ScPt2In (Fm-3m), (110) surface, 6.9 Å film
functional: DFT-PBEsol
specific surface energy: 1.2 J/m^2

Sc2SiTe (R-3m)
functional: r2SCAN+SOC
density of states within about 0.4 eV of the Fermi energy: 0.188 states/eV per atom

KCuTe, slab cut parallel to the (11-20) plane, about 11 Å thick (on the ordered crystal's own axes)
functional: DFT (LDA)
VBM depth below vacuum: 4.1 eV

Al4PAsSb2 (Amm2), neutral Al-on-Sb antisite, 48-atom cell
functional: MS-PBEl
net spin magnetic moment per cell: 0.001 Bohr magnetons
largest single-site spin moment (m_max): 0.022 Bohr magnetons